CdZnS<sub>2</sub> [P3m1, trigonal] by PBEsol -> total (electronic + ionic) dielectric constant 9
NaLiBe2P2 [P-3m1] by MACE-MPA-0+D3(BJ) (machine-learned potential) -> lowest Γ-point phonon frequency excluding acoustic modes (imaginary reported as negative) 137.4 cm⁻¹
Mg<sub>5</sub>Au<sub>3</sub> [I4/mcm, tetragonal], (101) slab, 11.9 Å film by PBEsol -> work function φ 3.8 eV
MgHg<sub>3</sub>S<sub>4</sub> [P-43m, cubic], Cu-for-Mg substitution, 1 in 4 by r2SCAN -> substitution energy 3.1 eV